r²SCAN+rVV10 run on hydroxylated α-cristobalite SiO2(101) (single silanols, 4.9 OH/nm²), band of the Si-O stretch of OH bonded to Si (one mode per cell) at the reacting site after the step La-O-H* + Hf(NMe2)4 → La-O-Hf(NMe2)3* + HNMe2 (earlier: LaCp3 binds at O-H and loses Cp as CpH, then H2O replaces the grafted group's Cp with OH, releasing CpH (twice)), 1.6 nm² surface cell (remark: not checked against measurements; other bonds also changed, which the equation doesn't show; the product may have lower forms) finished: integrated IR absorption intensity per cell, polarised along the surface normal = 77 km/mol